Computed values

HSE06 (partly with r2SCAN force constants) + T-matrix and Boltzmann transport gives Hf on Al's site in wurtzite AlN [P63mc] (charge +1, no free-carrier scattering, averaged over directions) (remark: the same calculation in r2SCAN missed its lab check on dopants that give free carriers; the defect's scattering is probably a little low) a defect concentration giving Δκ_L/κ_L,0 = −10% at 300 K of 1.5e+18 cm⁻³ and a defect concentration giving Δκ_L/κ_L,0 = −50% at 300 K of 3.7e+19 cm⁻³. HSE06 ΔSCF on r2SCAN+rVV10 geometries predicts that a surface O atom (bonded to H and Si, and to Ga of the adsorbate; 3.4 Å below the adsorbate-free surface's top heavy atom) beside intact adsorbed GaMe3 on α-cristobalite SiO2(101) with 2.4 OSiMe3 and 2.4 OH per nm² (coverage 0.61 per nm²) (remark: its lab check passed, but had no case like this; one of several forms of this termination) has an O 1s core-level binding energy (CLBE, from the surface's pre-adsorption vacuum level, aligned to one measured peak) of 538.28 eV and an O 1s CLS relative to the substrate component of 1.05 eV.